{"formula": "NbCl4(C2H4)⁻ + Cl dissociation channel of electron attachment to an isolated NbCl5(C2H4) molecule", "xc": "r2SCAN-D4//ωB97X-D3(BJ)", "remark": "not checked against measurements", "thermochemical onset at 0 K [eV]": 0.06}
{"formula": "the gas-phase dissociative ionization e⁻ + Sn(MeCp)2 → Sn(MeCp) + MeCp⁺ + 2 e⁻", "xc": "B2GP-PLYP-D3(BJ)//ωB97X-D3(BJ)", "remark": "not checked against measurements; a ground state's spin is unsure", "thermochemical onset at 0 K [eV]": 10.75}
{"formula": "gas-phase DEA channel YCl2(NiPr2) + e⁻ → YCl2⁻ + NiPr2", "xc": "B2GP-PLYP-D3(BJ)//ωB97X-D3(BJ)", "remark": "not checked against measurements", "thermochemical onset at 0 K [eV]": 2.46}
{"formula": "gas-phase dissociative electron attachment e⁻ + Cu(acac)(NMe3) → Cu(NMe3) + acac⁻", "case": "acac: acetylacetonato", "xc": "r2SCAN-D4//ωB97X-D3(BJ)", "remark": "not checked against measurements", "thermochemical onset at 0 K [eV]": 1.38}
{"formula": "the gas-phase dissociative ionization e⁻ + Mg(EtCp)(NH2) → Mg(NH2)⁺ + EtCp + 2 e⁻", "xc": "PBE0-D3(BJ)//ωB97X-D3(BJ)", "remark": "not checked against measurements", "thermochemical onset at 0 K [eV]": 10.56}
{"formula": "gas-phase ion-pair formation e⁻ + CrCp(CO)2(NO) → Cr(CO)2(NO)⁺ + Cp⁻ + e⁻", "xc": "B2GP-PLYP-D3(BJ)//ωB97X-D3(BJ)", "remark": "not checked against measurements; the double hybrid and the other functionals disagree; a ground state's spin is unsure", "thermochemical onset at 0 K [eV]": 11.55}
{"formula": "gas-phase dissociative ionization e⁻ + RhCp(vtms)(CO) → Rh(vtms)(CO) + Cp⁺ + 2 e⁻", "case": "vtms: vinyltrimethylsilane", "xc": "r2SCAN-D4//ωB97X-D3(BJ)", "remark": "not checked against measurements", "thermochemical onset at 0 K [eV]": 11.67}
{"formula": "gas-phase dissociative ionization e⁻ + TiCl3(dmae) → TiCl2(dmae) + Cl⁺ + 2 e⁻", "case": "dmae: 2-dimethylaminoethoxo", "xc": "B2GP-PLYP-D3(BJ)//ωB97X-D3(BJ)", "remark": "not checked against measurements", "thermochemical onset at 0 K [eV]": 16.55}